Simulation summary

Within HSE06, InGa5AsSb5 (space group P3m1) (+1.2% uniaxial strain along [0001]) is found to have a calculated smallest direct gap of 0.524 eV. Within TPSS, Rb2AsGeH (space group P21/m) (on the lattice of Rb2AsSnH) (remark: doubtful: the gap is so narrow that the bands may be crossed or inverted) is found to have a calculated smallest direct gap of 0.046 eV. Within MGGAC, monoclinic Hf2 Se7 Te1 Zr2 (space group Cm) (+2% uniaxial strain along [001]) is found to have a calculated smallest direct gap of 0.329 eV. W3S2Se4 (space group P3m1) was studied in GFN1-xTB (tight binding) (remark: doubtful: it relaxed to a cell whose proportions differ from the given one's by over 8%), where its calculated smallest direct gap equals 1.126 eV.